Crystal, Symmetry, Case, Method, Result, lab value
LiGaSbH, P3m1, -, r2SCAN meta-GGA, "density 4.217 g/cc; average nearest-neighbor distance 2.086 Å; unit-cell edge length a 4.179 Å; unit-cell edge length c 5.192 Å; ⟨d_NN⟩ (Li site, 3-fold coordination) 2.472 Å", -
In2AlGaNAs3, Cm, -, HSE06 hybrid DFT, density 5.419 g/cc; average nearest-neighbor distance 2.214 Å; unit-cell edge length a 7.849 Å; unit cell dimension b 7.967 Å; unit-cell edge length c 6.783 Å; lattice angle β of the conventional cell 125.3 °, -
Mn3ZnC, Pm-3m, biaxially strained by -1.2% in the (110) plane, r2SCAN meta-GGA, density 6.551 g/cc; average nearest-neighbor distance 2.130 Å; d_min(C–first shell) 1.960 Å; largest C–ligand distance in the first coordination shell 1.979 Å; lattice strain perpendicular to the (110) planes 0.763 %, -
Li2InBiCl6, R-3, -, r2SCAN meta-GGA, "density 3.153 g/cc; average nearest-neighbor distance 2.633 Å; unit-cell edge length a 6.631 Å; unit-cell edge length c 22.84 Å; ⟨d_NN⟩ (Li site, 6-fold coordination) 2.611 Å", -
K2Al2Se3S, P1, -, r2SCAN meta-GGA, density 2.505 g/cc; average nearest-neighbor distance 2.556 Å; unit-cell edge length a 6.035 Å; unit cell dimension b 7.181 Å; unit-cell edge length c 7.207 Å; mean bond length at the S site for 2-fold coordination 2.252 Å, -
BaRu2C2, I4/mmm, -, r2SCAN meta-GGA, "density 7.356 g/cc; average nearest-neighbor distance 2.323 Å; unit-cell edge length a 3.808 Å; unit-cell edge length c 11.32 Å; ⟨d_NN⟩ (Ru site, 4-fold coordination) 2.057 Å", -
KHf2N3, P-3m1, -, r2SCAN meta-GGA, "density 8.799 g/cc; average nearest-neighbor distance 2.272 Å; unit-cell edge length a 3.250 Å; unit-cell edge length c 9.039 Å; ⟨d_NN⟩ (K site, 6-fold coordination) 2.850 Å", -
In5Sb3Te3, Pmm2, -, r2SCAN meta-GGA, density 5.436 g/cc; average nearest-neighbor distance 2.802 Å; unit-cell edge length a 4.558 Å; unit cell dimension b 13.66 Å; unit-cell edge length c 6.487 Å; mean bond length at the In site for 4-fold coordination 2.830 Å, -
AgAlS2, R-3m, -, r2SCAN meta-GGA, density 4.203 g/cc; average nearest-neighbor distance 2.372 Å; unit-cell edge length a 3.529 Å; unit-cell edge length c 21.86 Å; min. NN distance for Ag 2.360 Å, "AgAlS2 (chalcopyrite, I-42d): density = 3.94 g/cm³"
NaGaIn2Cl6, R-3, -, r2SCAN meta-GGA, "density 3.419 g/cc; average nearest-neighbor distance 2.586 Å; unit-cell edge length a 7.325 Å; unit-cell edge length c 16.78 Å; ⟨d_NN⟩ (Ga site, 6-fold coordination) 2.375 Å", -
TaCuSi2, P4/nmm, -, r2SCAN meta-GGA, "density 8.999 g/cc; average nearest-neighbor distance 2.491 Å; unit-cell edge length a 3.571 Å; unit-cell edge length c 8.700 Å; ⟨d_NN⟩ (Ta site, 12-fold coordination) 2.760 Å", -
Al2Ge2O7, C2/m, -, HSE06 hybrid DFT, density 4.411 g/cc; average nearest-neighbor distance 1.764 Å; unit-cell edge length a 5.963 Å; unit cell dimension b 8.286 Å; unit-cell edge length c 4.851 Å; lattice angle β of the conventional cell 102.2 °, -
CdSn3S4, P4/mmm, -, r2SCAN meta-GGA, "density 5.259 g/cc; average nearest-neighbor distance 2.761 Å; unit-cell edge length a 4.067 Å; unit-cell edge length c 11.39 Å; ⟨d_NN⟩ (S site, 6-fold coordination) 2.867 Å", -
LuHfN, P-6m2, -, r2SCAN meta-GGA, "density 12.25 g/cc; average nearest-neighbor distance 2.451 Å; unit-cell edge length a 3.245 Å; unit-cell edge length c 10.93 Å; ⟨d_NN⟩ (Lu site, 3-fold coordination) 2.287 Å", -
LaY3TeSe3At4, Cm, -, r2SCAN+D3(BJ), density 5.961 g/cc; average nearest-neighbor distance 3.005 Å; mean bond length at the La site for 4-fold coordination 2.972 Å; mean bond length at the Y site for 4-fold coordination 2.909 Å, -
MgCu4S3Te2, R3m, -, r2SCAN meta-GGA, "density 4.945 g/cc; average nearest-neighbor distance 2.358 Å; unit-cell edge length a 3.812 Å; unit-cell edge length c 50.43 Å; ⟨d_NN⟩ (Cu site, 4-fold coordination) 2.344 Å", -